First-principles data

- Pt3NiAl4 in R3, rhombohedral, +2% axial strain in the [1-100] direction: PET-MAD-S 1.6 (machine-learned potential) cell volume per atom 14.1 Å³/atom
- Ge4SSeTe2 in Pm, monoclinic, applied [100]–[010] shear of +3.38%: LDA (remark: doubtful: the gap is so narrow that the bands may be inverted) directional harmonic mean hole mass ⟨1/m_h*⟩⁻¹ 0.189 m₀
- PbGe3O8 in Cmmm: PBE formation energy from the elements -1.31 eV atom⁻¹
- CaCo9Cd2 in P4/mbm, tetragonal: PBE highest spin moment of any atom 1.670 μB